r²SCAN predicts that a neutral Rh-site vacancy (V_Rh) (5-fold site) in La2Rh3ZnP4 [P-4m2, No. 115] (30-atom supercell) has an electronic density of states near the Fermi level (within about 0.4 eV) of 0.340 states/eV per atom. HSE06 predicts that As replacing P (As_P) (8-fold site) in Sc3P2 [Pnma, No. 62] (x_As = 12.5%) has an electronic density of states near the Fermi level (within about 0.4 eV) of 0.470 states/eV per atom. GAM predicts that L12 PtNi3 [Pm-3m, No. 221] has an electronic density of states near the Fermi level (within about 0.4 eV) of 1.436 states/eV per atom, an electron spin polarization in an energy window around EF of -73.33 % and a maximum spin magnetic moment on a single atom of 0.796 μB. r²SCAN predicts that neutral antisite Te on the Ni sublattice (Te_Ni) in NiTeO2 [R-3m, No. 166] (32-atom supercell) has an electronic density of states near the Fermi level (within about 0.4 eV) of 0.173 states/eV per atom, an electron spin polarization in an energy window around EF of 3.45 % and a maximum spin magnetic moment on a single atom of 1.647 μB. PBEsol gives MoMnFeGa [F-43m] an electronic density of states near the Fermi level (within about 0.4 eV) of 0.588 states/eV per atom. PBEsol predicts that RuAgSn4 [Fmmm, No. 69] has an electronic density of states near the Fermi level (within about 0.4 eV) of 0.378 states/eV per atom. MS-PBEl gives a neutral Ir-site vacancy (V_Ir) in Mg2IrAl3 [R-3m, No. 166] (24-atom supercell) an electronic density of states near the Fermi level (within about 0.4 eV) of 0.330 states/eV per atom. PBEsol predicts that Sc replacing Nb (Sc_Nb) in NbS [P-3m1, No. 164] (1 of 18 replaced) has an electronic density of states near the Fermi level (within about 0.4 eV) of 0.583 states/eV per atom. LDA gives BaIn4Ge2 [P42/mnm, No. 136] an electronic density of states near the Fermi level (within about 0.4 eV) of 0.466 states/eV per atom. PBEsol predicts that a neutral O-site vacancy (V_O) in Sr3LaFe4O12 [Im-3m, No. 229] (40-atom supercell) has an electronic density of states near the Fermi level (within about 0.4 eV) of 0.354 states/eV per atom, an electron spin polarization in an energy window around EF of -46.05 % and a maximum spin magnetic moment on a single atom of 2.705 μB. r²SCAN+D3(BJ)-ATM gives F replacing N (F_N) (next to 2 Hf and 4 Sc) in Sc5Hf3N8 [R-3m, No. 166] (1 of 16 replaced) an electronic density of states near the Fermi level (within about 0.4 eV) of 0.236 states/eV per atom. r²SCAN predicts that Ru substituting for Fe (next to 7 Al and 3 Fe) in LaFe5Al7 [C2] (1 in 10) has an electronic density of states near the Fermi level (within about 0.4 eV) of 0.496 states/eV per atom, an electron spin polarization in an energy window around EF of -28.12 %, a net magnetic moment of the simulation cell (spin only) of 21.02 μB and a maximum spin magnetic moment on a single atom of 2.821 μB. r²SCAN gives neutral antisite La on the Ag sublattice (La_Ag) in La3Pd2Ag [R-3c, No. 167] (24-atom supercell) an electronic density of states near the Fermi level (within about 0.4 eV) of 0.912 states/eV per atom. PBEsol gives Sc4AsSe4 [I4/m, No. 87] an electronic density of states near the Fermi level (within about 0.4 eV) of 0.300 states/eV per atom, a Hill shear modulus of 46.12 GPa, a polycrystalline Young's modulus (Hill) of 112.9 GPa, an elastic stiffness coefficient c11 of 146.2 GPa, an elastic stiffness coefficient c12 of 24.14 GPa and an elastic stiffness coefficient c13 of 25.05 GPa. TM predicts that Hf4Ti4C5 [R3m] has an electronic density of states near the Fermi level (within about 0.4 eV) of 0.457 states/eV per atom. r²SCAN predicts that Au replacing Cr (Au_Cr) in L12 CrPt3 (1 of 8 replaced) has an electronic density of states near the Fermi level (within about 0.4 eV) of 1.092 states/eV per atom, an electron spin polarization in an energy window around EF of 42.94 %, a net magnetic moment of the simulation cell (spin only) of 20.52 μB and a maximum spin magnetic moment on a single atom of 3.216 μB.